First-principles data

When TaSe2H (#160) is calculated with mBEEF (remark: doubtful: it includes the strain energy of another functional's geometry), the enthalpy of formation is -0.67 eV per atom.